Relaxed structures from a DFT study of In on P's site near the interface of Al2O3 on In-terminated InP(001)

They can include metastable forms and reference structures, such as a clean host or a free molecule. Learned potentials proposed many of the starting structures, and made any amorphous part.

A periodic cell (Al58H2In57O98P47), relaxed in HSE06:
262
Lattice="11.8136 0 0 0 11.8136 0 0.3338 0.4991 31.6408" pbc="T T T"
In 0.534 0.054 0.049
In 8.929 2.996 0.051
O 7.876 10.797 0.099
In 2.732 3.268 0.226
In 11.479 6.286 0.178
In 6.055 11.795 0.423
In 8.93 9.207 0.912
In 2.909 8.999 0.995
P 4.648 4.703 1.415
P 10.134 4.639 1.587
P 7.425 1.718 1.678
P 1.485 1.65 1.77
P 7.304 7.494 1.779
P 1.374 7.298 1.945
P 10.654 10.73 1.884
P 4.501 10.617 2.023
In 11.662 3.163 2.996
In 5.951 3.267 3.097
In 8.967 0.275 3.205
In 3.425 6.023 3.161
In 8.84 6.106 3.26
In 0.046 9.059 3.349
In 2.924 0.324 3.364
In 6.005 9.053 3.361
In 1.439 4.721 4.496
P 4.507 1.819 4.702
P 10.324 1.782 4.715
P 7.369 4.652 4.742
P 7.487 10.616 4.712
P 10.352 7.567 4.782
P 4.486 7.662 4.798
P 1.531 10.567 4.804
In 5.974 0.266 6.186
In 11.83 0.304 6.155
In 8.879 3.221 6.221
In 5.998 6.202 6.226
In 8.93 9.138 6.218
In 2.984 9.114 6.282
In 3.247 3.214 6.411
In 11.833 6.129 6.386
P 1.511 1.807 7.647
P 7.41 1.746 7.711
P 7.435 7.696 7.716
P 4.476 10.636 7.693
P 10.391 10.643 7.688
P 10.278 4.693 7.783
P 4.561 4.794 7.81
P 1.49 7.697 7.781
In 2.987 0.302 9.158
In 8.905 0.276 9.175
In 6 3.231 9.239
In 11.835 3.243 9.182
In 2.973 6.221 9.224
In 8.868 6.221 9.227
In 5.941 9.161 9.183
In 11.836 9.192 9.212
P 10.387 1.743 10.662
P 4.459 1.771 10.65
P 1.493 4.727 10.659
P 7.428 4.739 10.711
P 4.489 7.665 10.674
P 10.384 7.677 10.679
P 7.432 10.617 10.658
P 1.499 10.672 10.665
In 5.971 0.309 12.112
In 2.973 3.253 12.11
In 8.938 3.255 12.125
In 2.955 9.128 12.08
In 8.89 9.131 12.141
In 11.839 0.289 12.189
In 5.955 6.203 12.188
In 11.848 6.195 12.168
P 4.456 10.596 13.488
P 1.491 1.829 13.613
P 7.449 1.806 13.577
P 4.458 4.695 13.603
P 10.396 4.694 13.65
P 1.508 7.69 13.633
P 10.335 10.599 13.633
P 7.482 7.636 13.665
In 3.022 0.289 14.923
In 5.971 9.214 14.978
In 8.894 0.333 15.078
In 5.929 3.215 15.077
In 2.981 6.159 15.059
In 11.753 9.074 15.126
In 11.831 3.241 15.192
In 8.944 6.119 15.182
P 4.596 7.619 16.437
P 1.403 10.773 16.376
P 4.632 1.506 16.453
P 7.271 10.794 16.477
P 7.419 4.608 16.635
P 1.559 4.731 16.606
P 10.386 1.69 16.653
P 10.489 7.485 16.737
In 2.949 9.138 17.443
In 8.797 9.131 17.536
In 3.029 2.953 17.66
In 6.297 6.451 17.963
In 0.293 0.462 18.168
In 8.808 3.003 18.171
O 1.479 7.966 18.357
In 6.032 0.357 18.459
In 0.477 6.177 18.48
O 7.277 8.12 18.59
O 1.485 2.041 18.769
O 7.755 1.408 19.144
O 4.412 3.309 19.157
H 9.56 4.072 19.297
O 2.678 10.139 19.307
O 8.611 10.229 19.355
O 4.305 0.67 19.748
O 3.326 5.965 19.675
Al 1.306 9.005 19.749
O 5.624 10.251 19.813
O 0.657 4.584 19.908
Al 7.122 9.292 19.921
Al 4.555 4.81 20.006
O 6.023 5.821 19.952
O 11.416 9.34 20.008
O 11.5 11.787 20.078
Al 1.086 2.91 20.237
Al 10.081 10.643 20.326
Al 3.967 10.836 20.324
O 11.692 6.925 20.613
Al 4.348 2.218 20.742
Al 7.929 1.404 20.957
O 11.375 2.453 21.001
O 6.217 2.162 21.122
O 2.238 8.309 21.094
O 2.56 2.912 21.222
Al 3.035 6.78 21.151
O 9.493 0.432 21.332
Al 0.39 5.476 21.396
O 7.119 8.214 21.375
Al 6.156 6.696 21.53
Al 10.939 8.321 21.493
O 4.712 3.993 21.586
O 9.534 9.52 21.593
O 8.496 3.04 21.696
Al 11.335 0.785 21.797
O 3.154 10.625 21.982
Al 10.22 3.235 22.133
Al 6.656 3.651 22.125
O 2.055 5.621 22.135
O 4.494 6.872 22.131
O 7.267 11.939 22.133
O 4.24 1.145 22.332
O 10.872 4.867 22.401
O 1.207 0.88 22.539
O 6.872 5.417 22.539
Al 3.015 4.05 22.586
O 9.83 7.365 22.62
Al 2.13 9.232 22.622
Al 8.436 8.543 22.668
O 0.312 9.026 22.675
Al 5.913 1.047 22.805
Al 8.915 11.494 23.001
Al 2.819 12.109 22.987
O 10.813 11.432 23.192
O 10.931 2.265 23.437
O 6.454 2.646 23.567
Al 10.188 6.006 23.649
O 1.564 3.692 23.756
O 2.854 8.072 23.773
O 8.505 9.956 23.844
Al 0.988 2.007 23.948
O 4.098 4.712 23.87
Al 3.777 6.528 23.975
O 7.575 7.681 24.012
Al 11.736 10.193 23.969
O 8.776 1.082 24.151
Al 7.156 5.999 24.242
O 1.752 10.298 24.225
O 8.868 5.173 24.433
O 2.746 1.19 24.537
O 6.096 0.407 24.577
O 11.666 6.329 24.591
Al 7.274 1.706 24.791
O 5.285 6.826 24.837
Al 1.131 5.075 24.857
Al 10.232 1.617 25.101
Al 2.365 8.937 25.237
Al 8.142 8.933 25.278
O 12.018 1.398 25.403
Al 4.988 4.494 25.376
O 6.722 4.728 25.399
O 2.563 5.929 25.371
O 10.962 9.539 25.404
O 6.331 9.549 25.572
O 9.416 7.564 25.741
Al 8.46 4.109 25.878
Al 11.329 7.739 25.868
O 10.162 3.3 25.968
Al 5.381 8.146 26.033
Al 3.653 1.351 26.056
O 4.572 2.914 26.121
Al 6.048 11.22 26.052
O 7.781 2.475 26.229
O 3.699 8.715 26.344
O 1.001 4.253 26.437
O 1.212 8.286 26.369
O 9.692 0.443 26.489
O 4.535 11.778 26.739
O 8.56 9.699 26.88
Al 10.236 10.494 26.875
Al 0.718 0.946 26.985
O 4.459 5.284 26.981
Al 2.582 5.054 27.128
Al 11.378 3.566 27.232
O 11.066 6.517 27.2
Al 9.303 6.626 27.226
O 6.537 7.431 27.22
O 12.034 11.146 27.228
O 2.359 1.394 27.299
O 8.611 5.033 27.41
O 6.903 12.065 27.4
Al 8.389 1.268 27.586
Al 2.575 8.047 27.727
Al 4.772 3.604 27.877
O 11.511 1.967 28.03
O 1.9 6.393 28.096
Al 5.53 6.297 28.232
Al 7.635 8.838 28.238
O 3.038 3.758 28.347
O 10.794 9.402 28.405
O 4.135 7.506 28.517
Al 5.358 12.13 28.529
O 4.849 2.035 28.617
O 6.119 4.596 28.606
Al 12.062 6.11 28.56
O 8.824 7.456 28.647
O 6.063 9.659 28.609
O 8.514 2.657 28.741
O 11.653 4.404 28.81
O 1.992 9.486 28.827
Al 0.402 10.328 28.751
Al 3.035 1.885 28.929
Al 7.846 4.236 28.859
O 9.196 12.115 29.04
O 3.665 11.899 29.341
Al 10.664 1.182 29.405
Al 5.156 8.517 29.545
Al 9.996 8.384 29.663
O 8.459 9.526 29.735
O 11.469 7.093 29.815
O 6.118 7.069 29.889
O 11.79 11.668 29.885
Al 3.016 10.443 29.96
Al 8.028 11.188 29.983
O 6.428 12 30.014
O 1.707 2.113 30.116
Al 0.546 3.458 30.167
O 8.117 4.822 30.54
O 10.879 2.456 30.696
O 4.157 9.308 30.712
H 4.239 2.97 30.852
O 1.263 4.692 31.199
O 10.356 8.434 31.416
O 2.084 10.726 31.413
In 6.863 6.214 31.584

A periodic cell (Al58H2In57O98P47, charge -1, net moment 1 μB), relaxed in HSE06:
262
Lattice="11.8136 0 0 0 11.8136 0 0.3338 0.4991 31.6408" pbc="T T T"
In 0.521 0.082 0.058
In 8.944 3.043 0.101
O 7.883 10.808 0.099
In 11.471 6.347 0.186
In 2.743 3.294 0.263
In 6.073 0.007 0.435
In 8.927 9.222 0.945
In 2.922 9.077 0.975
P 4.621 4.732 1.457
P 10.178 4.669 1.612
P 7.424 1.749 1.697
P 1.483 1.666 1.786
P 7.296 7.498 1.781
P 1.373 7.399 1.862
P 10.649 10.759 1.892
P 4.523 10.643 2.034
In 11.7 3.197 3.064
In 5.915 3.269 3.135
In 3.252 6.046 3.146
In 8.961 0.29 3.228
In 8.834 6.11 3.268
In 0.053 9.081 3.346
In 2.944 0.352 3.385
In 5.991 9.039 3.382
In 1.517 4.624 4.634
P 10.334 1.772 4.738
P 7.493 10.599 4.717
P 4.536 1.788 4.753
P 7.372 4.648 4.752
P 4.457 7.634 4.78
P 10.342 7.588 4.767
P 1.543 10.572 4.81
In 5.988 0.242 6.191
In 11.839 0.291 6.186
In 8.882 3.211 6.232
In 5.949 6.164 6.228
In 8.919 9.118 6.222
In 11.83 6.144 6.334
In 2.996 9.1 6.277
In 3.122 3.195 6.379
P 1.525 1.708 7.732
P 7.423 1.722 7.725
P 7.427 7.654 7.709
P 4.491 10.606 7.709
P 10.391 10.608 7.7
P 4.548 4.717 7.806
P 10.308 4.68 7.776
P 1.5 7.676 7.778
In 2.994 0.235 9.197
In 8.914 0.25 9.178
In 5.998 3.208 9.234
In 11.847 3.203 9.175
In 2.99 6.177 9.195
In 8.873 6.183 9.213
In 5.95 9.122 9.181
In 11.847 9.159 9.211
P 4.47 1.736 10.664
P 10.392 1.717 10.677
P 1.499 4.702 10.657
P 7.439 4.706 10.717
P 4.491 7.627 10.676
P 10.384 7.645 10.679
P 1.502 10.613 10.704
P 7.436 10.586 10.664
In 5.979 0.281 12.114
In 2.979 3.226 12.1
In 8.944 3.228 12.127
In 2.963 9.077 12.093
In 8.898 9.102 12.136
In 11.845 0.259 12.191
In 5.964 6.173 12.18
In 11.853 6.165 12.158
P 4.462 10.564 13.494
P 1.498 1.805 13.617
P 7.455 1.78 13.586
P 4.463 4.668 13.605
P 1.509 7.651 13.648
P 10.337 10.571 13.642
P 10.403 4.669 13.656
P 7.487 7.61 13.669
In 3.027 0.264 14.918
In 5.978 9.189 14.977
In 8.901 0.309 15.078
In 5.934 3.192 15.073
In 2.988 6.128 15.06
In 11.759 9.049 15.125
In 11.839 3.218 15.187
In 8.948 6.095 15.178
P 4.599 7.597 16.441
P 1.405 10.755 16.379
P 4.633 1.488 16.456
P 7.273 10.775 16.48
P 7.419 4.591 16.638
P 1.56 4.71 16.611
P 10.39 1.671 16.656
P 10.489 7.463 16.743
In 2.953 9.121 17.439
In 8.802 9.116 17.536
In 3.032 2.938 17.659
In 6.303 6.439 17.961
In 0.299 0.451 18.168
In 8.814 2.991 18.164
O 1.483 7.951 18.358
In 6.034 0.349 18.451
In 0.464 6.17 18.466
O 7.282 8.108 18.594
O 1.49 2.03 18.776
O 7.753 1.403 19.142
O 4.412 3.305 19.159
H 9.566 4.056 19.296
O 2.681 10.13 19.304
O 8.613 10.223 19.354
O 3.334 5.965 19.675
Al 1.307 8.997 19.744
O 4.307 0.666 19.751
O 5.624 10.243 19.812
O 0.658 4.584 19.906
Al 7.123 9.287 19.916
Al 4.558 4.806 20.006
O 6.028 5.814 19.955
O 11.418 9.338 20.002
O 11.504 11.784 20.082
Al 1.088 2.909 20.236
Al 10.083 10.643 20.324
Al 3.967 10.831 20.32
O 11.691 6.926 20.613
Al 4.349 2.215 20.742
Al 7.928 1.406 20.953
O 11.375 2.454 20.999
O 6.217 2.165 21.12
Al 3.037 6.78 21.147
O 2.237 8.307 21.093
O 2.56 2.914 21.223
O 9.492 0.433 21.328
Al 0.39 5.477 21.393
O 7.121 8.213 21.373
Al 6.157 6.696 21.528
Al 10.941 8.322 21.491
O 4.712 3.993 21.587
O 9.538 9.519 21.59
O 8.496 3.042 21.693
Al 11.336 0.787 21.795
O 3.153 10.627 21.978
Al 10.221 3.237 22.131
Al 6.656 3.653 22.123
O 2.056 5.624 22.131
O 4.496 6.878 22.128
O 7.267 11.941 22.128
O 4.24 1.145 22.333
O 10.873 4.869 22.399
O 1.207 0.884 22.538
O 6.872 5.419 22.539
Al 3.016 4.054 22.587
O 9.831 7.367 22.619
Al 2.129 9.235 22.616
Al 8.438 8.545 22.665
O 0.312 9.03 22.674
Al 5.915 1.048 22.805
Al 8.916 11.499 22.999
Al 2.818 12.11 22.989
O 10.813 11.435 23.186
O 10.932 2.269 23.434
O 6.455 2.648 23.564
Al 10.189 6.009 23.649
O 1.564 3.698 23.756
O 2.853 8.08 23.77
O 8.505 9.96 23.837
Al 0.991 2.011 23.95
O 4.098 4.722 23.867
Al 3.775 6.536 23.976
O 7.574 7.686 24.007
Al 11.737 10.199 23.967
O 8.78 1.089 24.144
Al 7.158 6.004 24.241
O 1.754 10.309 24.217
O 8.868 5.178 24.431
O 2.745 1.202 24.533
O 6.104 0.408 24.571
O 11.667 6.334 24.589
Al 7.277 1.71 24.787
O 5.282 6.835 24.837
Al 1.131 5.081 24.86
Al 10.233 1.628 25.103
Al 2.365 8.948 25.233
Al 8.139 8.94 25.273
O 12.018 1.403 25.402
Al 4.986 4.513 25.378
O 6.721 4.737 25.399
O 2.563 5.937 25.368
O 10.963 9.548 25.401
O 6.327 9.556 25.563
O 9.416 7.571 25.736
Al 8.462 4.118 25.882
Al 11.328 7.747 25.868
O 10.165 3.315 25.963
Al 5.377 8.155 26.036
Al 3.649 1.368 26.058
O 4.569 2.932 26.115
Al 6.045 11.226 26.051
O 7.786 2.483 26.219
O 3.697 8.729 26.339
O 1.001 4.264 26.438
O 1.211 8.294 26.36
O 9.689 0.451 26.482
O 4.532 11.792 26.725
O 8.558 9.711 26.867
Al 10.236 10.506 26.874
Al 0.714 0.962 26.991
O 4.459 5.301 26.981
Al 2.58 5.069 27.134
Al 11.375 3.582 27.238
O 11.067 6.528 27.2
Al 9.303 6.638 27.226
O 6.539 7.439 27.212
O 12.033 11.16 27.227
O 2.355 1.417 27.296
O 8.613 5.046 27.411
O 6.901 12.079 27.391
Al 8.39 1.277 27.584
Al 2.57 8.064 27.728
Al 4.775 3.622 27.876
O 11.495 1.981 28.023
O 1.894 6.41 28.095
Al 5.533 6.312 28.237
Al 7.63 8.856 28.228
O 3.042 3.775 28.344
O 10.787 9.421 28.399
O 4.133 7.522 28.508
Al 5.363 12.148 28.529
O 4.854 2.053 28.606
O 6.124 4.612 28.603
Al 12.057 6.126 28.571
O 8.818 7.475 28.638
O 6.051 9.671 28.577
O 8.517 2.672 28.722
O 11.656 4.419 28.813
O 1.983 9.506 28.816
Al 0.391 10.351 28.759
Al 3.037 1.907 28.934
Al 7.851 4.247 28.871
O 9.193 12.133 29.035
O 3.671 11.922 29.316
Al 10.654 1.211 29.413
Al 5.155 8.537 29.536
Al 9.981 8.408 29.661
O 8.444 9.547 29.715
O 11.453 7.116 29.813
O 6.114 7.087 29.886
Al 3.015 10.471 29.937
O 11.771 11.689 29.885
Al 8.031 11.206 29.989
O 6.429 12.014 30.015
O 1.689 2.12 30.096
Al 0.55 3.477 30.18
O 8.114 4.83 30.549
O 10.872 2.484 30.701
O 4.159 9.345 30.688
H 4.199 2.974 30.841
O 1.278 4.708 31.195
O 10.34 8.472 31.407
O 2.089 10.784 31.378
In 6.829 6.21 31.598

A periodic cell (Al58H2In57O98P47, charge -2), relaxed in HSE06:
262
Lattice="11.8136 0 0 0 11.8136 0 0.3338 0.4991 31.6408" pbc="T T T"
In 0.519 0.092 0.066
In 8.954 3.076 0.133
O 7.885 10.814 0.099
In 11.447 6.386 0.201
In 2.75 3.32 0.299
In 6.082 0.019 0.447
In 2.922 9.104 0.971
In 8.922 9.235 0.976
P 4.592 4.764 1.506
P 10.204 4.683 1.637
P 7.421 1.772 1.702
P 1.493 1.666 1.792
P 1.347 7.456 1.833
P 7.283 7.503 1.776
P 10.638 10.792 1.893
P 4.532 10.644 2.034
In 11.749 3.212 3.112
In 8.956 0.315 3.248
In 5.896 3.274 3.161
In 3.129 6.068 3.181
In 8.825 6.123 3.272
In 0.041 9.114 3.349
In 2.966 0.363 3.4
In 5.985 9.031 3.399
In 1.539 4.587 4.73
P 10.292 7.65 4.749
P 7.499 10.596 4.715
P 4.595 1.735 4.772
P 10.345 1.774 4.756
P 7.377 4.65 4.761
P 4.445 7.629 4.784
P 1.552 10.579 4.817
In 6.022 0.221 6.203
In 11.85 0.29 6.209
In 8.902 3.227 6.247
In 5.919 6.138 6.238
In 11.85 6.214 6.213
In 8.896 9.129 6.233
In 3.071 3.124 6.309
In 3.004 9.101 6.289
P 7.443 1.723 7.737
P 10.356 4.716 7.742
P 7.42 7.632 7.712
P 4.509 10.597 7.726
P 10.39 10.597 7.713
P 1.545 1.652 7.781
P 4.526 4.653 7.785
P 1.497 7.682 7.781
In 11.861 3.202 9.14
In 3 0.198 9.228
In 8.926 0.249 9.183
In 5.998 3.209 9.225
In 2.995 6.149 9.152
In 8.89 6.161 9.193
In 5.955 9.1 9.184
In 11.857 9.153 9.215
P 4.483 1.724 10.674
P 10.408 1.721 10.677
P 1.506 4.694 10.652
P 7.452 4.696 10.719
P 4.487 7.6 10.671
P 10.386 7.634 10.68
P 1.505 10.586 10.74
P 7.443 10.576 10.668
In 5.987 0.27 12.113
In 2.985 3.218 12.087
In 8.953 3.219 12.121
In 11.859 6.153 12.145
In 2.97 9.044 12.097
In 8.904 9.091 12.131
In 11.852 0.257 12.188
In 5.971 6.16 12.168
P 4.466 10.548 13.495
P 1.506 1.801 13.621
P 7.465 1.771 13.59
P 4.47 4.658 13.605
P 10.34 10.564 13.645
P 10.41 4.661 13.658
P 1.511 7.631 13.659
P 7.49 7.601 13.671
In 3.032 0.251 14.909
In 5.983 9.178 14.974
In 8.906 0.3 15.076
In 5.94 3.183 15.065
In 2.994 6.112 15.059
In 11.763 9.04 15.118
In 11.845 3.211 15.182
In 8.951 6.085 15.17
P 4.602 7.588 16.443
P 1.407 10.749 16.38
P 4.635 1.48 16.454
P 7.275 10.768 16.482
P 7.422 4.583 16.638
P 1.563 4.701 16.616
P 10.395 1.665 16.657
P 10.489 7.457 16.743
In 2.954 9.113 17.434
In 8.804 9.11 17.533
In 3.035 2.93 17.656
In 6.308 6.433 17.957
In 0.301 0.447 18.165
In 8.818 2.989 18.157
In 6.035 0.349 18.439
O 1.487 7.943 18.362
In 0.458 6.165 18.456
O 7.287 8.1 18.597
O 1.495 2.022 18.782
O 7.753 1.401 19.141
O 4.412 3.301 19.161
H 9.569 4.047 19.299
O 2.683 10.125 19.303
O 8.615 10.219 19.354
O 3.338 5.962 19.676
Al 1.31 8.993 19.741
O 4.311 0.662 19.752
O 5.623 10.234 19.815
O 0.659 4.582 19.906
Al 7.125 9.284 19.913
Al 4.561 4.803 20.004
O 6.031 5.81 19.956
O 11.421 9.336 20.002
O 11.506 11.781 20.083
Al 1.089 2.908 20.236
Al 10.085 10.641 20.322
Al 3.969 10.827 20.318
O 11.69 6.925 20.616
Al 4.349 2.213 20.741
Al 7.928 1.405 20.949
O 11.376 2.453 20.998
O 6.217 2.165 21.119
Al 3.039 6.779 21.146
O 2.237 8.306 21.093
O 2.561 2.913 21.226
O 9.492 0.433 21.324
Al 0.391 5.476 21.391
O 7.124 8.211 21.372
Al 6.157 6.695 21.527
Al 10.943 8.32 21.491
O 4.713 3.992 21.588
O 9.54 9.517 21.589
O 8.497 3.042 21.691
Al 11.338 0.784 21.791
O 3.154 10.627 21.977
Al 10.221 3.236 22.129
Al 6.656 3.653 22.122
O 2.056 5.624 22.13
O 4.497 6.88 22.127
O 7.268 11.94 22.124
O 4.242 1.143 22.333
O 10.871 4.869 22.398
O 1.207 0.884 22.536
O 6.871 5.419 22.539
Al 3.016 4.055 22.588
O 9.831 7.366 22.618
Al 2.129 9.237 22.614
Al 8.439 8.544 22.663
O 0.312 9.029 22.674
Al 5.916 1.046 22.803
Al 8.917 11.5 22.995
Al 2.818 12.111 22.988
O 10.814 11.433 23.18
O 10.933 2.271 23.434
O 6.455 2.647 23.561
Al 10.188 6.008 23.65
O 1.563 3.699 23.756
O 2.852 8.083 23.767
O 8.504 9.96 23.832
O 4.098 4.726 23.866
Al 0.991 2.011 23.95
Al 3.772 6.539 23.977
O 7.574 7.686 24.004
Al 11.736 10.2 23.967
O 8.783 1.09 24.137
Al 7.157 6.005 24.242
O 1.754 10.312 24.214
O 8.865 5.178 24.429
O 2.744 1.206 24.53
O 6.109 0.403 24.564
O 11.665 6.333 24.588
Al 7.28 1.707 24.783
O 5.279 6.839 24.835
Al 1.13 5.081 24.861
Al 10.232 1.632 25.105
Al 2.363 8.951 25.231
Al 8.135 8.941 25.27
O 12.017 1.4 25.4
Al 4.983 4.518 25.38
O 6.719 4.739 25.397
O 2.56 5.941 25.365
O 10.961 9.55 25.398
O 6.323 9.556 25.555
O 9.416 7.57 25.733
Al 8.461 4.12 25.885
Al 11.326 7.748 25.87
O 10.168 3.321 25.961
Al 5.373 8.158 26.04
Al 6.042 11.226 26.048
Al 3.645 1.373 26.059
O 4.567 2.935 26.11
O 7.789 2.484 26.209
O 3.693 8.735 26.335
O 0.999 4.265 26.438
O 1.208 8.296 26.353
O 9.685 0.452 26.475
O 4.528 11.794 26.713
O 8.555 9.716 26.858
Al 10.235 10.51 26.875
Al 0.709 0.967 26.995
O 4.456 5.306 26.978
Al 2.576 5.073 27.139
Al 11.372 3.589 27.244
O 11.066 6.532 27.203
Al 9.301 6.643 27.228
O 6.539 7.437 27.205
O 12.032 11.162 27.225
O 2.351 1.424 27.294
O 8.612 5.05 27.411
O 6.898 12.083 27.384
Al 8.389 1.279 27.583
Al 2.565 8.069 27.728
Al 4.774 3.626 27.875
O 11.483 1.983 28.016
O 1.886 6.417 28.095
Al 5.535 6.316 28.24
Al 7.622 8.864 28.221
O 3.042 3.779 28.338
O 10.781 9.428 28.394
O 4.13 7.524 28.498
Al 5.364 12.15 28.532
O 4.853 2.055 28.597
O 6.125 4.614 28.596
Al 12.05 6.133 28.584
O 8.812 7.486 28.633
O 6.036 9.67 28.555
O 8.512 2.678 28.706
O 11.658 4.423 28.814
O 1.977 9.511 28.807
Al 0.383 10.36 28.764
Al 3.034 1.912 28.937
Al 7.851 4.251 28.878
O 9.191 12.143 29.032
O 3.671 11.925 29.302
Al 10.651 1.225 29.422
Al 5.151 8.539 29.532
Al 9.967 8.423 29.662
O 8.431 9.561 29.698
O 11.434 7.126 29.816
O 6.108 7.088 29.882
Al 3.014 10.478 29.927
O 11.762 11.696 29.884
Al 8.033 11.218 29.995
O 6.429 12.017 30.013
O 1.675 2.117 30.079
Al 0.553 3.485 30.192
O 8.111 4.834 30.551
O 10.867 2.5 30.7
O 4.155 9.352 30.675
H 4.168 3 30.83
O 1.288 4.715 31.193
O 10.327 8.507 31.401
O 2.087 10.801 31.359
In 6.797 6.198 31.613
